GaScN2 (R-3m, No. 166) by PBE → low-frequency dielectric constant 53
PdTi2TaSi4 (Pmmm, No. 47), pressure: 20 GPa by PBEsol → volume per atom 13 Å³ per atom
SnZn2GeO6 (R3, No. 146) by r2SCAN → E_f -1.7 eV per atom
Hf2GeSiO8 (I-4, No. 82) by r2SCAN → electron band mass 1.40 m_0